Calculated properties

La4Ni3O8 in I4/mmm by hybrid DFT (HSE06) -> net moment 0.13 μB per atom
Co₄N in Pm3̄m, -1.5% biaxial strain in the (111) plane by DFT (PBEsol) -> net moment 1.22 μB per atom
MnCuAl₂ in P4/mmm by hybrid DFT (HSE06) -> net moment 0.84 μB per atom
Cs₂Pd₂CoS₄ in Fmmm by N12 -> net moment 0.11 μB per atom
TiAu₃ in R3̄m by DFT (r2SCAN) -> net moment 0.50 μB per atom
Fe2Pt3Co in C2/m by N12 -> net moment 1.42 μB per atom
ZrMn₂O₆ in P3̄1m, at 5 GPa by r²SCAN0 (remark: not the ground state) -> net moment 0.67 μB per atom
VCuAu2 in I-4m2 by DFT (PBEsol) (remark: not the ground state) -> net moment 0.51 μB per atom
MnNi5P in P4/mmm by DFT (r2SCAN) -> net moment 0.64 μB per atom
MgCdMn₄Te₆ in P3m1 by MS0 (remark: not the ground state) -> net moment 1.67 μB per atom
Ti₃Mo₂Co in P4/mmm by LAK -> net moment 0.05 μB per atom
FeSi₂ in Fmmm by DFT (LDA) -> net moment 0.00 μB per atom